Calculated properties

We ran DFT-HSE06 on H interstitial near the amorphous ZrO2/amorphous Al2O3 interface (4.7 Å into the amorphous Al2O3 from interface 2, bonded to 1 O at charge +1, bonded to 2 Al at charge -1) (remark: one site in one model; this method missed its lab check) and found that its isotropic hyperfine coupling constant A_iso of the 1H nucleus with the most spin density, charge state 0 is 1001.1 MHz.

We ran DFT-HSE06 on interstitial H near the interface of SiO2 on 4H-SiC(11-20) (6.8 Å into the 4H-SiC from interface 1, bonded to 1 C + 1 Si at charge +1, bonded to 4 Si at charge -1) (remark: one site in one model; this method missed its lab check) and found that its isotropic hyperfine coupling constant A_iso of the 1H nucleus with the most spin density, charge state 0 is 1062.4 MHz.